Computed values

## NiP [#61]
phonons alone in r2SCAN, at 300 K results
electron λ_mfp (300 K, r2SCAN): 7.2 nm

## DyCuZnAl2 [I4mm]
phonons alone in r2SCAN, at 300 K results
electron λ_mfp (300 K, r2SCAN): 12.6 nm